crystal; space group; case; functional; theoretical electronic band gap [eV]
Fe4CoAl2(0001) surface; R-3m; 11.5 Å slab; PBEsol+DMFT; 0.0
MgCdZr6; Cmmm; -; WC; 0.0
SrGaSi(11-20) surface; P-6m2; 22.9 Å slab; HSE12s; 0.0
NbTi2Se6; C2/m; -; r²SCAN+rVV10; 0.0
MgZnSi2O6; C2/c; -; HISS; 7.0
SrMgPd2Ga(100) surface; I-4m2; 6.3 Å slab; GGA-PBEsol; 0.0
CrIrNi; -; (010) film, ~8 Å thick, indexed on the ordered crystal's axes, outermost Cr replaced by V; GGA-PBEsol; 0.0
Y2Ge3N4O3; P-421m; -; HSE; 3.8